hexagonal zirconium monoxide (P6̄2m), ε_[11̄00] = +1.6%, uniaxial; HSE12 (remark: without LO-TO splitting); highest zone-center phonon frequency 530 cm-1
Ba₂Sc₂P₂O (I4/mmm); HISS; density of states within about 0.2 eV of the Fermi level 0.441 states/eV per atom
Ag₂SiSe₃ (P2₁/c), ε_[010] = -2.4%, uniaxial; DFT (r2SCAN); theoretical smallest direct gap 1.292 eV
lanthanum tantalum germanide (LaTaGe) (P4/nmm); DFT (PBEsol); resistivity times mean free path, ρλ (in the basal plane) 18.02 10⁻¹⁶ Ω m²; resistivity times mean free path, ρλ (along c) 34.74 10⁻¹⁶ Ω m²; Poisson's ratio (Hill average) 0.357
In₂Al₂PBi₃ (P4̄m2); DFT (PBEsol); bulk modulus 45 GPa
NiAs-type PtPb; hybrid DFT (HSE06); density of states within about 0.4 eV of the Fermi level 0.385 states/eV per atom; highest zone-centre vibration of the computed cell 169.3 cm⁻¹
CaB₂GeO₆ (R3̄); DFT (r2SCAN) (remark: without LO-TO splitting); highest zone-center phonon frequency 1233 cm-1
Ti₂V₃CN₄ (P6̄m2), constrained to the Ti₂Nb₃CN₄ lattice; DFT (PBEsol); theoretical band gap 0.0 eV
CrSbF6 (R-3), +1.5% shear strain between [1-100] and [0001]; hybrid DFT (HSE06); net magnetic moment 0.4 μB/atom
Ba₄BiTeSBr (I4̄m2); rVV10; hole mass (harmonic mean over directions) 0.330 m_e
tin oxide (Sn₂O) (P3̄m1); DFT (r2SCAN); density 7.132 g/cm³; mean distance to the nearest neighbour 2.483 Å; lattice constant a 3.190 Å; lattice constant c 6.695 Å; mean distance from the Sn site to its 3 nearest neighbours 2.483 Å
4H-silicon carbide, ε_[112̄0] = +0.8%, uniaxial; DFT-LDA; energy relative to the unstrained cell 0.932 meV/atom; uniaxial stress, positive in tension 3.772 GPa
Ti2Pt2GeSn (R3m); DFT (PBEsol) (remark: without LO-TO splitting); highest zone-center phonon frequency 290 cm-1
In₅N₂P₂As (R3m), (0001) biaxial strain, ε = +1.6%; r2SCAN+SOC; theoretical band gap 0.0 eV
In₅Cl₂Br₃ (C2/m); DFT (r2SCAN); highest zone-centre vibration of the computed cell 118.9 cm⁻¹
MoFe2AlN (P4/mmm); SevenNet-l3i5 (machine-learned potential); lowest optical phonon at the zone centre (negative if imaginary) -178.1 cm⁻¹
zinc hafnium oxide (Zn₂HfO₄) (Imma); DFT (PBEsol) (remark: without LO-TO splitting); highest zone-center phonon frequency 671 cm-1
Co₇Al intermetallic (Fm3̄m); PET-OMat-S (machine-learned potential); longitudinal speed of sound in a polycrystal 5.515 km/s; transverse speed of sound in a polycrystal 3.030 km/s; elastic Debye temperature 451.2 K
ScNb2B4 (Immm); BEEF-vdW; volume 11 Å³/atom
tin lead silicide (Sn₆PbSi₃) (R3m); GFN1-xTB (tight binding) (remark: without LO-TO splitting); highest zone-center phonon frequency 343 cm-1
lanthanum cobalt rhodium silicide (La₂CoRhSi₆) (Amm2); DFT-LDA; density of states within about 0.4 eV of the Fermi level 0.362 states/eV per atom
LiC₂O₂ (C2/m), (010) biaxial strain, ε = -1%; DFT (PBEsol) (remark: without LO-TO splitting); highest zone-center phonon frequency 1838 cm-1
Cu2ZnGeTe2S2 (Fmm2); BEEF-vdW; volume 24 Å³/atom
Ga5P2As2Sb (Imm2); PET-OMAD-S (machine-learned potential); volume 23 Å³/atom